1. Mg₃Ir₂PdIn₃, (101̄0) thin film, slab thickness of about 13 Å, surface indexed in the ordered cell: optB86b-vdW N(E) within ~0.2 eV of E_F 0.420 states/eV per atom